DFT results

| formula | system | functional | shortest bond from adsorbate C to surface Cu [Å] | largest change in C-C bond length on adsorption [Å] | largest change in Si-C bond length on adsorption [Å] | largest change in C-H bond length on adsorption [Å] |
|---|---|---|---|---|---|---|
| vinyltrimethylsilane adsorbed on bare Cu(111) | coverage 1.14 per nm², intact | r²SCAN+rVV10 | 2.12 | 0.069 | 0.014 | 0.013 |